DFT results

At the PBEsol on HSE06 geometries level, a substitutional Ni impurity at the Mg site in rock salt magnesia (charge -1, spin 1/2, about D2h symmetry, nucleus: Ni with 6 O at 2.15 to 2.26 Å, part of the defect and with the most spin) (remark: transition-metal guests' couplings missed their lab check; not a gapped ground state in this method; the orbital term is left out, and may be large) shows a dipolar hyperfine parameter T for ⁶¹Ni (A<sub>∥</sub> = A<sub>iso</sub> + 2T) of -58.1 MHz.
According to r2SCAN on HSE06 geometries, a defect pair of an interstitial Ni atom and a Zn substitutional in diamond cubic elemental silicon (Fd-3m) (charge -1, spin 1/2, about Cs symmetry, nucleus: Ni with 5 Si at 2.30 to 2.34 Å and 1 Zn at 2.38 Å, part of the defect and with the most spin) (remark: transition-metal guests' couplings missed their lab check; the orbital term is left out, and may be large) has a dipolar hyperfine parameter T for ⁶¹Ni (A<sub>∥</sub> = A<sub>iso</sub> + 2T) of 21.9 MHz.
According to hybrid DFT (HSE06), a substitutional Ni impurity at the B site in BN (boron nitride) (F-43m) (charge +1, spin 1, about Cs symmetry, nucleus: Ni with 4 N at 1.77 Å, part of the defect and with the most spin) (remark: transition-metal guests' couplings missed their lab check; the orbital term is left out, and may be large) has a dipolar hyperfine parameter T for ⁶¹Ni (A<sub>∥</sub> = A<sub>iso</sub> + 2T) of 28.1 MHz.
At the hybrid DFT (HSE06) level, a substitutional Ni impurity at the Si site in Si<sub>2</sub>N<sub>2</sub>O (disilicon dinitride oxide) (Cmc2<sub>1</sub>) (charge -1, spin 3/2, about C1 symmetry, nucleus: Ni with 1 O at 1.78 Å and 3 N at 1.87 to 1.88 Å, part of the defect and with the most spin) (remark: transition-metal guests' couplings missed their lab check; the orbital term is left out, and may be large) shows a dipolar hyperfine parameter T for ⁶¹Ni (A<sub>∥</sub> = A<sub>iso</sub> + 2T) of -9.66 MHz.